Simulation summary

Calculations on Rh3Ru in Pm-3m with TPSS yield a formation energy of 0.04 eV per atom.

Calculations on LaPt2Al in R-3m with PBEsol yield a resistivity times mean free path, ρλ (mean over directions) of 13.53 10⁻¹⁶ Ω m², a resistivity times mean free path, ρλ (in the basal plane) of 12.28 10⁻¹⁶ Ω m², a resistivity times mean free path, ρλ (along c) of 16.99 10⁻¹⁶ Ω m², a Poisson's ratio (Hill average) of 0.347, a longitudinal speed of sound in a polycrystal of 3.776 km/s and a transverse speed of sound in a polycrystal of 1.826 km/s.